First-principles data

| compound | space group | case | functional | remark | result |
|---|---|---|---|---|---|
| amorphous In-Ga-Zn oxide (In:Ga:Zn = 1:3:6) | - | O atom (bonded to 1 Ga and 3 Zn at 1.90 to 2.27 Å), defect-free, quenched sample 1 | HSE06 on r2SCAN geometries | such values missed their lab check; a learned potential made the glass | quadrupole coupling C_Q of ¹⁷O 2.46 MHz |
| wurtzite AlN with Mg on 8.33% of the cation sites and Hf on 8.33% of the cation sites | - | stress-free, one quasi-random Al40Mg4Hf4N48 cell, single domain | r2SCAN+rVV10 | this method missed its lab check | piezoelectric constant d33 8.9 pm/V; piezoelectric constant d31 -3.4 pm/V; piezoelectric constant d15 -2.8 pm/V; piezoelectric constant d33,f of a clamped film (along c) 6.26 pm/V |
| gaseous TiOF2 | - | name: difluorooxotitanium | ωB97M-V//ωB97X-D3(BJ) | not checked against measurements; unsure, as CCSD(T) disagrees | vertical ionization energy 12.39 eV |
| polar orthorhombic (Pca21) HfO2 with Al on 6.25% of the cation sites and compensating vacancies on 1.56% of the O sites | - | (111) film at +2% biaxial strain, one quasi-random Hf30Al2O63 cell, lowest unconstrained path found for polarization reversal in 32 formula units | r2SCAN+rVV10 | - | volume per cation site (at the transition state) 33.58 Å³; calculated band gap (at the transition state) 4.38 eV |
| gas-phase reaction Zn(C2H5)(acac) → ZnH(acac) + C2H4 | - | acac: acetylacetonate | PBE0-D3(BJ) | the same calculation in ωB97M-V missed its lab check on main-group barriers | activation enthalpy at 298 K (one step) 195.1 kJ/mol; activation entropy at 298 K and 1 bar (one step) -19 J/(mol K) |
| CHCO(ads) → CHC(ads) + O(ads) on the Rh(211) surface | - | - | harmonic transition-state theory on r2SCAN+rVV10//rev-vdW-DF2 | the same calculation in rev-vdW-DF2 missed its lab check on barriers; the slab's lower magnetic state isn't used | log10 of the forward rate constant in s⁻¹ (200 °C) -2.3; log10 of the forward rate constant in s⁻¹ (300 °C) 0.4; log10 of the forward rate constant in s⁻¹ (400 °C) 2.3; log10 of the backward rate constant in s⁻¹ (300 °C, per site at unit coverages) -2.8 |
| bare Mo(110) surface versus an amorphous Si3N4 surface with 4.3 NH2 per nm² and 4.3 NH per nm² | - | initial uptake of MoOF4 after the inhibitor (dimethylamino)trimethylsilane (100 Pa; a layer with a one-molecule gap in each cell wherever it stays), precursor partial pressure 10 Pa | transition-state theory on rev-vdW-DF2//r2SCAN+rVV10 (no better than guessing on published processes) | this method missed its lab check on sticking probabilities; first steps on ideal surfaces, not a film's selectivity; one patch of a glass that a learned potential made; the slab has a lower form; this approach missed its lab check on selectivity; uptake on Mo(110) may be too high | log10 of the uptake rate on Mo(110) over that on Si3N4 (250 °C) 0.0; log10 of the uptake rate on Mo(110) over that on Si3N4 (400 °C) 0.1; log10 of the uptake rate on Mo(110) over that on Si3N4 (550 °C) 0.2 |
| the reaction Ru(PhEt)(chd)* → Ru(cyclo[C(CHCH3)CHCHCHCHCH])(chd)* + H* on Ru(0001) precovered with 5.0 O per nm² | - | 1.59 nm² cell, PhEt: ethylbenzene, chd: 1,3-cyclohexadiene | harmonic transition-state theory on r2SCAN+rVV10//rev-vdW-DF2 | the same calculation in rev-vdW-DF2 missed its lab check on clean surfaces' barriers; may be too fast, as any rise to the separated fragments isn't counted | log10 of the forward rate constant in s⁻¹ (200 °C) 9.1; log10 of the forward rate constant in s⁻¹ (300 °C) 9.7; log10 of the forward rate constant in s⁻¹ (400 °C) 10.2 |
| wurtzite AlN with B on 16.7% of the cation sites | - | (0001) film at +2% biaxial strain, one quasi-random Al40B8N48 cell | DFT-LDA | the same calculation in r2SCAN+rVV10 missed its lab check | optical permittivity perpendicular to c 4.66; optical permittivity along c 4.80 |
| cleavage of the Cr(CO)2–CO bond in gas-phase Cr(CO)3 | - | - | r2SCAN-D4//ωB97X-D3(BJ) | not checked against measurements; a ground state's spin is unsure | bond dissociation energy at 0 K 1.43 eV |
| Al2O3(0001) (α phase, clean surface) | - | C atom (in CH3Ga; bonded to 3 H and Ga) of reacted GaMe3 (split into CH3Ga (on O) and 2 × CH3 (on Al)), surface coverage 0.73 nm⁻² | PBEsol ΔSCF on r2SCAN+rVV10 geometries | its lab check passed, but had no case like this; other products may be lower | core-level C 1s binding energy (from the vacuum level of the adsorbate-free surface, calibrated to one measured line) 289.21 eV |
| L12 Al3Sc | Pm-3m | Rh_Al | GGA-PBEsol | not checked against measurements | change in formation energy at a hydrostatic volume change of -1.5% -26 meV; change in formation energy at a hydrostatic volume change of +1.5% 27 meV; change in formation energy at -2% biaxial strain in the (001) plane in the most favourable orientation -89 meV; change in formation energy at +2% biaxial strain in the (001) plane in the most favourable orientation -3 meV; change in formation energy at -1% strain under uniaxial stress along [100] in the most favourable orientation -34 meV; change in formation energy at +1% strain under uniaxial stress along [100] in the most favourable orientation 0 meV |